Calculated properties

rev-vdW-DF2 predicts that cyclo[C(CHCH3)CHCHCHCH] adsorbed on Ni-terminated δ-Ni2Si(100) (axes b < a < c) precovered with 15.3 Si per nm² (surface cell area 1.05 nm²) has a shortest interfacial C–Si bond, adsorbate C to surface Si of 1.98 Å and a r_max(C–C), adsorbate-internal bonds of 1.53 Å. rev-vdW-DF2 gives the CH₂CHCC adsorbate on the Si/Ti-terminated Ti₅Si₃(0001) facet (remark: the program warned about an electronic state) a shortest interfacial C–Si bond, adsorbate C to surface Si of 1.82 Å, a shortest interfacial C–Ti bond, adsorbate C to surface Ti of 2.08 Å, a r_max(C–C), adsorbate-internal bonds of 1.44 Å and a longest intra-adsorbate C-H bond length of 1.10 Å.